Formula	Theory	R(Ti-S_LG) in the reactant, LG = leaving group [Å]	Total bond order to the leaving ligand (Wiberg-Mayer analysis)	Relaxed force constant of the breaking bond [N/m]	Bader charge of the leaving ligand in the reactant [e]	Unrelaxed electronic dissociation energy [kJ/mol]
gas-phase reaction TiCl3(StBu) → TiCl3 + StBu	PBE0-D3(BJ)	2.227	1.24	226	-0.33	296